Q: What does r2SCAN give for the hexagonal TiWSi (21-31) surface [P-62m]?
A: The surface formation energy is 2.60 J m-2.

Q: What does r2SCAN+rVV10 give for the cubic Mo3Zn2N (111) surface [P4_132]?
A: The surface formation energy is 2.60 J m-2.

Q: What does r2SCAN give for the (110) surface of La3Ag3Bi4 [I-43d]?
A: The surface formation energy is 0.84 J m-2.

Q: What does r2SCAN give for the cubic Pr3CdN (210) surface [Pm-3m] (remark: perhaps lowered by a distortion)?
A: The surface formation energy is 1.04 J m-2.